First-principles data

compound	case	theory	remark	H − H(separated reactants) at 298 K [kJ mol⁻¹]
intermediate in the addition MoO2F2(g) + HCHO(g) → Mo(HCOO)(OH)F2(g)	singlet, whose only reacting bonds are the old H-C and the new C-O	PW6B95-D3(BJ)//ωB97X-D3(BJ)	not checked against measurements	-13.9
reactant-complex minimum on the gas-phase potential energy surface for the addition WO2Cl2 + N2H4 → WO(NH2NH)(OH)Cl2	2S+1 = 1	r²SCAN-D4//ωB97X-D3(BJ)	not checked against measurements	-100.8